DFT results

[PBEsol] monoclinic AgPtRh (P2/m, No. 10), 1 + 1 superlattice: Debye temperature from elastic constants = 309.9 K
[HSE12s] hexagonal In2Au (P6_3/mmc, No. 194): theoretical VBM–CBM gap = 0.00 eV [observed: In2Au (Fm-3m): band gap = 0 eV (a metal, no gap)]
[r²SCAN] tetragonal Pt4IrCoMn2 (P4/mmm, No. 123), 1 + 1 superlattice (remark: doubtful: the cell isn't fully relaxed): density of states within about 0.4 eV of the Fermi energy = 0.712 states/eV per atom, electron spin polarization in an energy window around E_F = 16.59 %, largest on-site spin moment = 4.023 μ_B, orbital magnetic moment μ_L of the most magnetic species = 0.035 μ_B
[PET-OMat-S (machine-learned potential)] trigonal CrVN (P-31m, No. 162), 2 + 2 superlattice: formation energy per atom = -0.73 eV per atom
[vdW-DF] ScRh2NiB (P4/mmm): theoretical VBM–CBM gap = 0.00 eV
[PBEsol] rhombohedral HgAsP (R3m, No. 160): formation energy per atom = 0.09 eV per atom
[PET-OMat-S (machine-learned potential)] Mg2TiNb2In (Cm), 2 + 2 superlattice: formation energy per atom = 0.11 eV per atom
[PET-MAD-S 1.6 (machine-learned potential)] hexagonal Au8PdAgSr2 (P-6m2, No. 187), 2 + 2 superlattice: formation energy per atom = -0.47 eV per atom